{"formula": "the reaction Ru(C2H5)Cp(CO)2* → Ru(C2H4)Cp(CO)2* + H* on Ru(0001) precovered with 3.8 NH per nm²", "case": "1.59 nm² cell", "xc": "harmonic transition-state theory on optB88-vdW//rev-vdW-DF2", "remark": "the same calculation in rev-vdW-DF2 missed its lab check on clean surfaces' barriers; may be too fast, as any rise to the separated fragments isn't counted", "log10(k1/s⁻¹), forward step, T = 200 °C": 3.7, "log10(k1/s⁻¹), forward step, T = 300 °C": 5.3, "log10(k1/s⁻¹), forward step, T = 400 °C": 6.5, "log10 of the unblocked reaction probability per gas-surface encounter at 300 °C (no blocking by the layer)": 0.0}
{"formula": "adsorbed HBr + adsorbed O → adsorbed OH + adsorbed Br over Mo(321)", "xc": "harmonic transition-state theory on r²SCAN+rVV10//rev-vdW-DF2", "remark": "the same calculation in rev-vdW-DF2 missed its lab check on barriers", "log10(kf/s⁻¹) at 200 °C, per site at unit coverages": 11.4, "log10(kf/s⁻¹) at 300 °C, per site at unit coverages": 11.6, "log10(kf/s⁻¹) at 400 °C, per site at unit coverages": 11.7, "common logarithm of the rate constant of the back reaction in s⁻¹ per site, at 300 °C and unit coverages": -6.0}
{"formula": "the reaction CH3OH* → CH3* + OH* on Rh(111) precovered with 6.0 CO per nm²", "case": "1.01 nm² cell", "xc": "harmonic transition-state theory on r²SCAN+rVV10//rev-vdW-DF2", "remark": "the same calculation in rev-vdW-DF2 missed its lab check on clean surfaces' barriers; the slab's lower magnetic state isn't used", "log10(k1/s⁻¹), forward step, T = 200 °C": -4.3, "log10(k1/s⁻¹), forward step, T = 300 °C": -1.4, "log10(k1/s⁻¹), forward step, T = 400 °C": 0.7, "common logarithm of the rate constant of the back reaction in s⁻¹ per site, at 300 °C and unit coverages": -2.1, "log10 of the unblocked reaction probability per gas-surface encounter at 300 °C (no blocking by the layer)": -7.4}